Computed values

monoclinic HfO2 (space group P21/c), fluorine interstitial (F_i), net spin 1 μB at charge 0 and 0 μB at charge -1, in a metastable form at charge 0 | DFT-r2SCAN | ΔQ (0/-1) 3.23 amu^½ Å | maximum displacement of any atom between the q = 0 and q = -1 geometries 0.24 Å
diamond cubic Si (space group Fd-3m), S on Si's site, net spin 1 μB at charge +1 and 0 μB at charge 0 | DD-r²SCAN | ΔQ (+1/0) 0.35 amu^½ Å | maximum displacement of any atom between the q = +1 and q = 0 geometries 0.02 Å
β-Si3N4, silicon-site gold (AuSi), net spin 0 μB at charge -1 and 1 μB at charge -2, in a metastable form at charge -1 | DD-r²SCAN (remark: a lower electronic state was found) | ΔQ (-1/-2) 3.26 amu^½ Å | maximum displacement of any atom between the q = -1 and q = -2 geometries 0.21 Å